First-principles data

## zirconium cobalt germanide Zr2Co3Ge4 [Cmce, orthorhombic]
r2SCAN results
net magnetization: 0.00 μ_B/atom

## Ag2InGaS4 [I-42m]
HSE06 results
net magnetization: 0.00 μ_B/atom

## calcium manganese carbide CaMnC [P4_2/nnm, tetragonal]
r2SCAN results
net magnetization: 0.00 μ_B/atom

## strontium indium oxide Sr4InO5 [I4, tetragonal]
r2SCAN+rVV10 results
net magnetization: 0.00 μ_B/atom